We ran r2SCAN meta-GGA on cubic TiTc (111) (Pm-3m, no. 221) and found that its surface energy is 2.88 J/m2. When tetragonal Ca3UN4 (100) (I4/mmm, no. 139) is calculated with r2SCAN meta-GGA, the surface energy is 0.85 J/m2. When rhombohedral GaC3NH12 (21-31) (R3m, no. 160) is calculated with r2SCAN+rVV10, the surface energy is 0.14 J/m2. When the (311) surface of La2CdO4 (Fd-3m) is calculated with r2SCAN meta-GGA, the surface energy is 0.66 J/m2.